DFT results

Y replacing Sr (Y_Sr) (site 1 of 2) in monoclinic Ba2 Mo1 O8 Ru1 Sr2 (C2) (1 of 6 replaced) was studied in r²SCAN, where its net magnetic moment of the simulation cell (spin only) equals 1 Bohr magnetons and its maximum local spin moment equals 0.481 Bohr magnetons.

Within PBEsol+U, Fe substituting for Ti in BaPbTi2O6 (Imm2) (25% Fe) is found to have a net magnetic moment of the simulation cell (spin only) of 4 Bohr magnetons and a maximum local spin moment of 3.566 Bohr magnetons.